Simulation summary

| compound | space group | case | theory | remark | result |
|---|---|---|---|---|---|
| NiTi | P4/mmm | - | GGA-PBEsol | - | electronic density of states near the Fermi level (within about 0.2 eV) 1.394 states/eV per atom; mean Fermi velocity ⟨vF⟩ 3.214 10⁵ m/s |
| TeMoO6 | Pmm2 | - | r²SCAN | doubtful | electronic density of states near the Fermi level (within about 0.2 eV) 0.062 states/eV per atom |
| Sn2CSi | Pmm2 | - | GGA-PBE | - | electronic density of states near the Fermi level (within about 0.2 eV) 0.464 states/eV per atom; mean Fermi velocity ⟨vF⟩ 6.013 10⁵ m/s |
| ZrWHfC3 | P3m1 | - | GGA-PBE | - | electronic density of states near the Fermi level (within about 0.2 eV) 0.253 states/eV per atom |
| cubic PbMoO3 | - | at a pressure of 2 GPa | LDA | - | electronic density of states near the Fermi level (within about 0.2 eV) 0.397 states/eV per atom |
| HgCdSeTe | R3m | cell parameters taken from HgZnSeTe | SCAN | - | electronic density of states near the Fermi level (within about 0.2 eV) 0.428 states/eV per atom; mean Fermi velocity ⟨vF⟩ 6.175 10⁵ m/s |
| Hg2AsCl | R3m | - | GGA-PBEsol | - | electronic density of states near the Fermi level (within about 0.2 eV) 0.168 states/eV per atom |
| IrMoO5 | Amm2 | (001) biaxial strain, ε = -1.2% | r²SCAN | - | electronic density of states near the Fermi level (within about 0.2 eV) 0.233 states/eV per atom; ΔE vs. the undeformed cell 7.371 meV atom⁻¹; mean in-plane stress (negative in compression) -7.344 GPa |